Calculated properties

With r2SCAN meta-GGA, we obtain for an O vacancy with added H near the Al2O3/In-terminated InAs(001) interface (0.4 Å into the amorphous Al2O3 from interface 1, the upper cation-terminated (001) face of InAs against Al2O3) (remark: one site in one model; not checked against measurements) a hydrogen binding energy (positive when bound, relative to the free atom) for a charge-conserving reaction at q = 0 of 2.31 eV.